Crystal	Symmetry	Case	Method	Remark	Result
La4SbTe2Se	P2/m	at 300 K	r2SCAN+rVV10	-	phonon frequency below which 50% of the heat is carried 55 cm^-1; phonon frequency below which 90% of the heat is carried 99 cm^-1
InBiTeO6	P-31c, #163	-	r2SCAN	-	distance to the convex hull 22 meV atom⁻¹; cohesive energy (E_coh) 4.07 eV/atom; ρ 7.32 g/cm^3; formation energy with SOC -1.330 eV/atom
Cu2SiTe2Se	Cmc21, #36	-	HSE06 with spin–orbit coupling	-	Seebeck coefficient at zero doping and 600 K with 1/τ(E) ∝ DOS(E) -357 μV K⁻¹; Seebeck coefficient at zero doping and 900 K with 1/τ(E) ∝ DOS(E) -219 μV K⁻¹
CuGeAsS	R3m	-	HSE06 with spin–orbit coupling	-	Seebeck coefficient at zero doping and 300 K with 1/τ(E) ∝ DOS(E) -680 μV K⁻¹; Seebeck coefficient at zero doping and 600 K with 1/τ(E) ∝ DOS(E) -332 μV K⁻¹; Seebeck coefficient at zero doping and 900 K with 1/τ(E) ∝ DOS(E) -222 μV K⁻¹
BiCa3As	Pmmn, #59	-	r2SCAN with spin–orbit coupling	The undoped crystal's own electrons and holes change the coefficient by 10 μV/K or more up to 10¹⁹ per cm³ at 900 K, and the second set's often at heavier doping and lower temperature too. Those values, of which some even have their sign reversed, hang on the gap, and on giving electrons and holes the same relaxation time. r2SCAN usually makes a gap too narrow. HSE06 gives these bands a gap of 0.90 eV	ratio of a-axis electrical conductivity to relaxation time at 600 K without doping 0.0050 ×10¹⁸ per Ω m s; ratio of a-axis electrical conductivity to relaxation time at 900 K without doping 0.11 ×10¹⁸ per Ω m s; ratio of b-axis electrical conductivity to relaxation time at 600 K without doping 0.0038 ×10¹⁸ per Ω m s; ratio of b-axis electrical conductivity to relaxation time at 900 K without doping 0.072 ×10¹⁸ per Ω m s; undoped electrical conductivity over relaxation time along the c axis at 600 K 0.0039 ×10¹⁸ per Ω m s; undoped electrical conductivity over relaxation time along the c axis at 900 K 0.097 ×10¹⁸ per Ω m s
Ba3Fe2WO9	P63mc	at 600 K	r2SCAN+U	-	third- to second-order force ratio F_3/F_2 in percent at classical thermal displacements 23; percentage of the inverse lifetime of heat-carrying phonons due to four-phonon collisions 14; coherence contribution to lattice thermal conductivity in percent 41
SnMgBi2O6	R3, #146	CB electrons	HSE06 with spin–orbit coupling	-	S (900 K, doping 1e+18 cm⁻³) -709 μV K⁻¹; S (900 K, doping 1e+19 cm⁻³) -511 μV K⁻¹; S (900 K, doping 1e+20 cm⁻³) -314 μV K⁻¹; S (900 K, doping 1e+21 cm⁻³) -131 μV K⁻¹
AuLaBaSeS2	Cmcm, #63	CB electrons	r2SCAN with spin–orbit coupling	-	S (300 K, doping 1e+18 cm⁻³) -549 μV K⁻¹; S (300 K, doping 1e+19 cm⁻³) -352 μV K⁻¹; S (300 K, doping 1e+20 cm⁻³) -168 μV K⁻¹; S (300 K, doping 1e+21 cm⁻³) -46 μV K⁻¹
zircon-type scandium vanadate	-	-	r2SCAN	-	electron Fröhlich parameter α_e 2.33; polaron binding energy for electrons 175 meV; electron polaron effective mass 1.8 m_e; Fröhlich polaron coupling constant for holes 4.37; E_bind of the hole polaron 335 meV; hole polaron effective mass 12 m_e
Ca3V2O8	C2/m	holes	HSE06 with spin–orbit coupling	-	S (300 K, doping 1e+18 cm⁻³) 688 μV K⁻¹; S (300 K, doping 1e+19 cm⁻³) 490 μV K⁻¹; S (300 K, doping 1e+20 cm⁻³) 296 μV K⁻¹; S (300 K, doping 1e+21 cm⁻³) 132 μV K⁻¹
ZnHg2O3	Cmc21, #36	hole transport	r2SCAN with spin–orbit coupling	The undoped crystal's own electrons and holes change the coefficient by 10 μV/K or more up to 10²⁰ per cm³ at 300 K, up to 10²⁰ at 600 K and up to 10²¹ at 900 K, and the second set's often at heavier doping and lower temperature too. Those values, of which some even have their sign reversed, hang on the gap, and on giving electrons and holes the same relaxation time. r2SCAN usually makes a gap too narrow. HSE06 gives these bands a gap of 0.08 eV	S (900 K, doping 1e+18 cm⁻³) -56 μV K⁻¹; S (900 K, doping 1e+19 cm⁻³) -51 μV K⁻¹; S (900 K, doping 1e+20 cm⁻³) 4 μV K⁻¹; S (900 K, doping 1e+21 cm⁻³) 148 μV K⁻¹
cobalt(II) sulfide	C2/m, #12	at T = 300 K	r2SCAN+rVV10	-	median mean free path of heat-carrying phonons 30 nm; median heat-carrier speed 2.7 km/s; median phonon scattering time for heat-carrying modes 9.2 ps
LiP5	Pna21, #33	CB electrons	HSE06 with spin–orbit coupling	-	S (600 K, doping 1e+18 cm⁻³) -605 μV K⁻¹; S (600 K, doping 1e+19 cm⁻³) -407 μV K⁻¹; S (600 K, doping 1e+20 cm⁻³) -220 μV K⁻¹; S (600 K, doping 1e+21 cm⁻³) -98 μV K⁻¹
Sr2GeSe2S2	Ama2, #40	-	r2SCAN and r2SCAN+rVV10	-	static ε_r 10.6
YRbTe2	P63/mmc, #194	-	r2SCAN with spin–orbit coupling	-	relaxation-time-normalized electrical conductivity of the undoped crystal at 900 K 0.0017 ×10¹⁸ per Ω m s
β-V2O5	P21/m	at 300 K	r2SCAN+rVV10	-	median heat-carrier speed in the most thermally conductive direction 3.3 km/s; median lifetime of phonons carrying heat along the best-conducting direction 3.6 ps